First-principles data

At the DFT-r2SCAN level, interstitial H in diamond-cubic Ge (at the measured lattice, charge -1, atom: Ge with 1 H at 1.66 Å and 4 Ge at 2.43 to 2.74 Å, 1.7 Å from the defect) shows a Ge Bader charge q (ground state) of 0.27 e and a defect-induced change in the Bader charge on germanium of 0.27 e.